Simulation summary

According to r2SCAN meta-GGA, Li5BiO (space group P4/mmm) has a net spin moment of 0.00 μB per atom.
According to PET-MAD, harmonic, on a structure that the potential relaxed and DFT didn't, RhTiS3 (space group P2_1/m) has a frequency of the softest zone-centre optic mode with a machine-learning interatomic potential (negative when imaginary) of 112 cm⁻¹, a highest Γ-point phonon frequency without LO-TO splitting (machine-learning potential) of 370 cm⁻¹, a phonon ω_min over cell-doubling q (ML potential, < 0 if imaginary) of 43 cm⁻¹, a largest imaginary phonon frequency from a machine-learning potential (given as negative, 0 if none) of 0 cm⁻¹, a phonon ω_max (MLIP) of 375 cm⁻¹ and an average phonon frequency from a machine-learning interatomic potential of 234 cm⁻¹.
According to r²SCAN+rVV10, Ba3Mn4Zn4As4Te5 (space group P42/mmc) has a ρ of 5.76 g/cc, a formation energy ΔEcp relative to the most competing phases of 29 meV/atom and a cohesive energy (E_coh) of 3.50 eV atom⁻¹.
At the r2SCAN meta-GGA level, Zr2Fe17 (space group P6_3/mmc) shows a formation energy per atom of -0.02 eV atom⁻¹.
At the r²SCAN+rVV10 level, La2CoTiS5 (space group Pmc21) shows a largest atomic magnetic moment of 1.42 μ_B and a magnetisation μ0M of 0.00 T.
At the r²SCAN+rVV10 level, Cd2Ga3P3Se2 (space group P2_1) shows a formation energy per atom of -0.54 eV atom⁻¹.
According to HSE06 hybrid DFT, NaInS2 (space group R-3m) has a formation energy per atom of -1.00 eV atom⁻¹.
At the r²SCAN+rVV10 level, Cr2MnAs2 (space group Imm2) shows a formation energy per atom of -0.26 eV atom⁻¹.
According to r²SCAN+rVV10, VSbP (space group Pmma) has a mean atomic volume of 19.4 Å3/atom.
At the r2SCAN meta-GGA level, HfMoCo4Zn2 (space group P4/mmm) shows a formation energy per atom of -0.14 eV atom⁻¹.
According to HSE06 hybrid DFT, cubic K2ReCl6 has a calculated Eg (direct) of 3.00 eV.
According to r²SCAN+rVV10, Zn3AlAs3 (space group P42/nmc) has a mean atomic volume of 20.8 Å3/atom.
According to HSE06 hybrid DFT, Rb3Sb2I6Br3 (space group P-3m1) has a calculated band gap of 1.90 eV.
According to r²SCAN+rVV10, AsTeF (space group P2_1) has a formation energy per atom of -1.00 eV atom⁻¹.
At the r2SCAN meta-GGA level, Mn2BiSb (space group P4mm) shows a formation energy per atom of 0.14 eV atom⁻¹.
According to r²SCAN+rVV10, the (311) surface of rock-salt SnS (space group Fm-3m) has a γ_surf of 0.37 J/m^2.